## Ga₃AsSb₂ (space group No. 119), neutral Ga vacancy (V_Ga) (next to 4 Sb), 30-atom cell, from the pure elements
PBEsol+D3 results
remark: doubtful: it includes the strain energy of another functional's geometry
E_form: 2.03 eV